Calculated properties

[GGA-PBEsol] gate stack of 3.2 nm HfO2 on 1 nm SiO2 with isolated Zr dopants in the HfO2: equivalent oxide thickness = 1.72 nm